Computed values

Calculations on the reaction Pt(CH3)2(cod)* + H* → Pt(CH3)(cod)* + CH4* on Pt(111) (cod: 1,5-cyclooctadiene) with RPBE//rev-vdW-DF2 yield an activation barrier from reactants adsorbed at infinite separation of 0.77 eV. Calculations on Zr on Hf's site next to interstitial Cu in monoclinic HfO2 (P21/c) (charge -1, atom: O with 1 Cu at 2.02 Å, 2 Hf at 2.08 to 2.15 Å, 1 Zr at 2.17 Å and 1 O at 2.55 Å, 2.0 Å from the defect) with r2SCAN ΔSCF (remark: such values missed their lab check) yield an O 1s binding energy shift with respect to the corresponding site in the pristine bulk of -0.42 eV, an O 1s core-level shift with respect to the site-averaged pristine bulk value of -0.66 eV, an initial-state O 1s binding-energy shift with respect to the corresponding site in the pristine crystal of 0.02 eV and a screening contribution to the O 1s binding-energy shift with respect to the corresponding site in the pristine crystal of -0.44 eV. Calculations on an O atom (bonded to 4 In; 3.82 Å from the defect) at interstitial H (charge +1; as a hydroxyl; nearest metals In at 2.6 Å, In at 2.6 Å, In at 2.9 Å, In at 3.4 Å and In at 3.5 Å) in amorphous In-Zn oxide (In:Zn = 2:1) with DFT (r2SCAN) (remark: not checked against measurements; a learned potential made the glass; without the cell's charged background, about 0.2 eV higher per unit of positive charge; with the core hole its sign may differ) yield an O 1s XPS binding energy shift (initial-state approximation) referenced to the mean of all O sites in the defect-free film of -0.24 eV and an initial-state O 1s core-level binding energy shift relative to the same atom in the defect-free structure of -0.03 eV. Calculations on an O atom (neighbours Zn at 1.94 Å (which has 4 O), Zn at 1.97 Å (5 O), In at 2.04 Å (6 O)) in amorphous oxide with a metal composition of In:Ga:Zn = 2:2:1 (quenched, defect-free, sample ID 8, 1 eV broadening applied, energy calibrant: measured ZnO peak) with r2SCAN with half a core hole (remark: such values missed their lab check; a learned potential made the glass) yield an E_onset (O K-edge, σ = 0.25 Mb) of 531.10 eV, an absorption-weighted mean photon energy ⟨E⟩ at the O K edge from 528 to 548 eV of 538.86 eV, an O K-edge NEXAFS peak position (1st of 5) of 533.7 eV, a position of the 2nd of 5 oxygen K-edge absorption peaks of 535.7 eV, an O K-edge XAS peak energy E_peak (3rd of 5) of 539.2 eV and an O K-edge XANES peak energy (peak 4 of 5) of 544.0 eV. With DFT (r2SCAN), we obtain for the 10 O atoms (those within 4 Å of the defect) at interstitial H (charge -1; as H on metal; nearest metals Ga at 1.6 Å, Zn at 2.1 Å, Ga at 2.3 Å, Ga at 2.9 Å and Ga at 3.1 Å) in amorphous Ga-Zn mixed oxide with a molar Ga-to-Zn ratio of 2:1 (remark: not checked against measurements; a learned potential made the glass; usually not the lowest form at this charge; includes a lasting rearrangement of the glass; without the cell's charged background, about 0.2 eV higher per unit of positive charge) a mean initial-state ΔE_B(O 1s) relative to the same atoms with no defect of -0.06 eV. With PBEsol on HSE06 geometries, we obtain for the gallium–phosphorus complex (Ga(Si)–P(Si)) in α-quartz SiO2 (charge +1, spin 1/2, about C1 symmetry, nucleus: Si with 4 O at 1.60 to 1.64 Å, 3.87 Å from the atom with the most spin) (remark: HSE06, which gave the structure, may spread the hole too far; the isotropic part lacks core polarization) a Fermi-contact hyperfine coupling a for silicon-29 of 5.40 MHz and a ²⁹Si anisotropic HFCC A_aniso (A∥ = A_iso + 2A_aniso) of -0.42 MHz. Calculations on the nearest metal to an H on metal at an O vacancy holding one H (charge -1; with two electrons trapped on metals) in amorphous In-Zn mixed oxide with a molar In-to-Zn ratio of 1:3 with HSE06 on r2SCAN geometries (remark: such values missed their lab check; a learned potential made the glass; most sites may ionize in a larger cell; some sites aren't minima in HSE06; some sites include a lasting rearrangement of the glass; most sites are probably less stable than at charge +1) yield an arithmetic mean of the unsigned ⁶⁷Zn quadrupole couplings C_Q (eQV_zz/h) at 23 such zinc sites of 21.4 MHz, a minimum absolute nuclear quadrupole coupling constant C_Q of zinc-67 among 23 sites where that atom is zinc of 11.7 MHz, an unsigned ⁶⁷Zn QCC (C_Q), max. over 23 Zn sites of 34.9 MHz and a 1σ scatter of absolute ⁶⁷Zn C_Q values over 23 sites occupied by Zn of 6.1 MHz. Calculations on a surface O atom (bonded to 3 Ru, and to Hf of the adsorbate; 0.1 Å above the adsorbate-free surface's top heavy atom) beside intact adsorbed Hf(OtBu)4 on O-precovered Ru(0001) (0.25 ML, hcp sites, 2×2) (surface concentration Γ = 0.57 nm⁻²) with r2SCAN on r2SCAN+rVV10 geometries (remark: a bond of the surface opens) yield a Q_Bader of O (ground state) of -1.02 e and a QTAIM charge of O in the presence of the core hole, including the hole's charge of -0.72 e.